First-principles data

M'-type LuTaO₄ / HSE / calculated band gap: 5.7 eV
YAgTeSe in P2/m, No. 10 / HSE / calculated band gap: 1.3 eV
intermetallic Ru₃CoNiCu₅ in P4mm, No. 99, P = 8 GPa / HSEsol / calculated band gap: 0.0 eV
ScZrTaO6 in P42nm, at 5 GPa / HSE / calculated band gap: 4.7 eV